{"compound": "lithium niobite (LiNbO2)", "method": "DFT-r2SCAN", "frequency of the highest optical mode at q = 0 neglecting LO–TO splitting [cm-1]": 715, "scattering efficiency S of the strongest band at Raman shifts from 700 to 1400 cm⁻¹ [10⁻⁹ per cm and steradian]": 0.0, "combined scattering efficiency of all Raman peaks from 700 to 1400 cm⁻¹ (longitudinal optical phonons omitted) [10⁻⁹ per cm and steradian]": 0.0}
{"compound": "cristobalite-type BAsO4", "space_group": "I-4", "method": "DFT-r2SCAN", "frequency of the highest optical mode at q = 0 neglecting LO–TO splitting [cm-1]": 975, "phonon frequency ω of the strongest Raman-active mode with 120 < ω < 400 cm⁻¹ [cm-1]": 218, "scattering efficiency S of the strongest band at Raman shifts from 120 to 400 cm⁻¹ [10⁻⁹ per cm and steradian]": 36.1, "Raman area ratio A_peak/A_total (strongest peak within 120–400 cm⁻¹ over full spectrum) [%]": 7, "combined scattering efficiency of all Raman peaks from 120 to 400 cm⁻¹ (longitudinal optical phonons omitted) [10⁻⁹ per cm and steradian]": 50.2}
{"compound": "KLiSe", "space_group": "P4/nmm, #129", "method": "DFT-r2SCAN", "frequency of the highest optical mode at q = 0 neglecting LO–TO splitting [cm-1]": 372, "scattering efficiency S of the strongest band at Raman shifts from 700 to 1400 cm⁻¹ [10⁻⁹ per cm and steradian]": 0.0, "combined scattering efficiency of all Raman peaks from 700 to 1400 cm⁻¹ (longitudinal optical phonons omitted) [10⁻⁹ per cm and steradian]": 0.0}
{"compound": "NaGaGe2O6", "space_group": "C2/c", "method": "DFT-r2SCAN", "frequency of the highest optical mode at q = 0 neglecting LO–TO splitting [cm-1]": 929, "fraction of the full-spectrum IR intensity in the strongest line between 770 and 1250 cm⁻¹ [%]": 14, "maximum IR mode intensity (770–1250 cm⁻¹) [km/mol per formula unit]": 863, "integrated infrared intensity per unit volume over the 770–1250 cm⁻¹ region [km/mol per Å³]": 16.85}
{"compound": "C", "space_group": "Fd-3m", "method": "r2SCAN+rVV10", "frequency of the highest optical mode at q = 0 neglecting LO–TO splitting [cm-1]": 1326, "phonon frequency ω of the strongest Raman-active mode with 700 < ω < 1400 cm⁻¹ [cm-1]": 1326, "scattering efficiency S of the strongest band at Raman shifts from 700 to 1400 cm⁻¹ [10⁻⁹ per cm and steradian]": 902.1, "Raman area ratio A_peak/A_total (strongest peak within 700–1400 cm⁻¹ over full spectrum) [%]": 100, "combined scattering efficiency of all Raman peaks from 700 to 1400 cm⁻¹ (longitudinal optical phonons omitted) [10⁻⁹ per cm and steradian]": 902.1, "experiment": "highest zone-centre phonon = 1332 cm⁻¹ (diamond, single crystal, Raman)"}
{"compound": "YGa2", "space_group": "P6/mmm, #191", "method": "DFT-r2SCAN", "frequency of the highest optical mode at q = 0 neglecting LO–TO splitting [cm-1]": 274, "lowest optic-mode frequency ω_opt,min [cm-1]": 51, "frequency of Y vibrating in phase with its periodic images [cm-1]": 116.9}
{"compound": "YIr3P", "space_group": "P4/nmm, #129", "method": "DFT-r2SCAN", "frequency of the highest optical mode at q = 0 neglecting LO–TO splitting [cm-1]": 505, "lowest optic-mode frequency ω_opt,min [cm-1]": 65, "frequency of Y vibrating in phase with its periodic images [cm-1]": 133.8}
{"compound": "TiTaO4", "space_group": "I41md", "method": "r2SCAN+U", "frequency of the highest optical mode at q = 0 neglecting LO–TO splitting [cm-1]": 848, "IR intensity ratio I_max/ΣI [%]": 24, "IR intensity of the strongest mode [km/mol per formula unit]": 2193, "summed intensity of all IR-active modes per unit volume [km/mol per Å³]": 134.31}